Simulation summary

Q: What does GGA-PBE give for VMnCrAlO6 in R3 (remark: doubtful: the cell and its end members may not have kept one structure)?
A: The VCr2AlO6–VMn2AlO6 mixing energy (R3 endmembers as reference) is 0.577 meV atom⁻¹.